DFT results

Within DFT-PBE, As1 Co2 S2 Sb1 (space group P21, No. 4) (under biaxial strain of -0.8% in the (001) plane) (remark: doubtful) is found to have an effective mass of electrons of 3.43 m0.